Calculated properties

compound	case	method	remark	electronic adsorption energy ΔE_ads, exothermic negative [eV]
Mo(CO)6 adsorbed on amorphous SiO2 with 4.1 F per nm²	undissociated, 0.69 molecules/nm²	rev-vdW-DF2//r2SCAN+rVV10	not checked against measurements; one small patch, and a learned potential made the glass; the surface is metastable, as it has a lower form	-0.51